DFT results

1. C (Fd-3m, #227), B_{i}, charge +1, no free-carrier scattering: HSE06 (partly with r2SCAN force constants) + T-matrix and Boltzmann transport (remark: the same calculation in r2SCAN missed its lab check on dopants that give free carriers; from a small supercell, whose images affect the defect strongly) lattice contribution to the thermal conductivity at 300 K with 1 × 10¹⁷ defects per cm³ 2590 W m⁻¹ K⁻¹, κ_ph (T = 300 K, n_def = 1 × 10¹⁸ cm⁻³) 2390 W m⁻¹ K⁻¹, lattice thermal conductivity κ_l (300 K, 1e19 defects/cm³) 1530 W m⁻¹ K⁻¹, phonon thermal conductivity at 300 K and a defect density of 1 × 10²⁰ cm⁻³ 594 W m⁻¹ K⁻¹
2. reactant complex of the gas-phase reaction Al(CH3CH(CH3)O)(CH3)2 + SiF(OSiH3)3 → Al(CH3)2F + Si(OSiH3)3(OCH(CH3)2), singlet; second reactant: a molecular model of a fluoride; surface modeled: silica: PBE0-D3(BJ)//ωB97X-D3(BJ) (remark: not checked against measurements) enthalpy relative to the separated reactants at 298 K -116.3 kJ mol⁻¹
3. β-Si3N4 (P63/m, #176), nearest-neighbor v_{N}–Si_{N} pair, on the N site with 3 Si neighbours at a mean 1.73 Å and the N site with 3 Si neighbours at a mean 1.74 Å, net spin 1 μB at charge +1 and 0 μB at charge 0, in a metastable form at charge +1: HSE06 (remark: such values missed their lab check) Franck–Condon relaxation energy in charge state +1 after a vertical transition from charge state 0 0.82 eV, Huang–Rhys factor in charge state +1, starting from the geometry of charge state 0 16, ħΩ (charge +1, +1/0 configuration coordinate) 43 meV, Franck–Condon relaxation energy in charge state 0 after a vertical transition from charge state +1 0.97 eV, Huang–Rhys factor in charge state 0, starting from the geometry of charge state +1 17, ħΩ (charge 0, +1/0 configuration coordinate) 49 meV
4. bare W(110) surface relative to amorphous SiO2 with 4.1 OH nm⁻², initial uptake of (ethylcyclopentadienyl)(pyrrolyl)ruthenium with no inhibitor, precursor at 10 Pa: transition-state theory on rev-vdW-DF2//r2SCAN+rVV10 (no better than guessing on published processes) (remark: this method missed its lab check on sticking probabilities; first steps on ideal surfaces, not a film's selectivity; one patch of a glass that a learned potential made; the limits are for a further step that takes 1 s or no time; the slab has a lower form; this approach missed its lab check on selectivity; uptake on SiO2 is rough; uptake on W(110) may be too high) lower limit of log10 of the uptake-rate ratio W(110)/SiO2 at 150 °C 0.0, upper limit of the common logarithm of the uptake rate on W(110) divided by that on SiO2, 150 °C 6.9
5. gas-phase dissociation GaH2Me⁻ → GaH2⁻ + CH3: ωB97M-V//ωB97X-D3(BJ) (remark: not checked against measurements) dissociation energy at 0 K 2.09 eV
6. polar orthorhombic (Pca21) ZrO2 with Sr on 3.12% of the cation sites and W on 3.12% of the cation sites, stress-free, one quasi-random Zr30SrWO64 cell, single domain, axis 1 the long one and 3 along the polarization as counted from fluorite: LDA (remark: not checked against measurements) piezoelectric modulus d33 -3.9 pm/V, piezoelectric modulus d31 -1.8 pm/V, piezoelectric modulus d32 -2.5 pm/V, piezoelectric modulus d15 -2.1 pm/V, piezoelectric modulus d24 9.8 pm/V, d33,f of a substrate-clamped film along the c axis -5.43 pm/V
7. gaseous CoCp(PH3), name: (cyclopentadienyl)(phosphine)cobalt: ωB97X-D3(BJ) charge on the Co atom from Hirshfeld population analysis (HPA) 0.05 e, Cp ligand charge (Hirshfeld) -0.20 e, phosphine ligand charge (Hirshfeld) 0.15 e, Hirshfeld spin density on Co 1.86, cyclopentadienyl ligand spin population from Hirshfeld analysis 0.12, net spin on coordinated PH₃ by Hirshfeld partitioning 0.02
8. CH2NC* → CHNC* + H* step on the Si-terminated IrSi(011) slab (axes b < a < c): RPBE//rev-vdW-DF2 (remark: not checked against measurements) ΔE of reaction with adsorbates at infinite separation 0.62 eV